DFT results

[rev-vdW-DF2] CHC(C)O on the (211) surface of rhodium: Bader charge on the adsorbate (net) = -0.62 e, ΔΦ_ads at an area of 1.07 nm² per adsorbate = 0.47 eV, highest harmonic vibrational frequency of the adsorbate = 2945 cm⁻¹
[harmonic transition-state theory on optB88-vdW//rev-vdW-DF2] RhCl(CO)2(ad) + H(ad) → Rh(CO)2(ad) + HCl(ad) on RhSi(011) (MnP prototype, Si termination, b < a < c) (remark: the same calculation in rev-vdW-DF2 missed its lab check on barriers): common logarithm of the rate constant of the forward reaction in s⁻¹ per site, at 200 °C and unit coverages = 0.7, common logarithm of the rate constant of the forward reaction in s⁻¹ per site, at 300 °C and unit coverages = 3.2, common logarithm of the rate constant of the forward reaction in s⁻¹ per site, at 400 °C and unit coverages = 5.0, log10(k_rev/s⁻¹) at 300 °C, per site at unit coverages = 6.8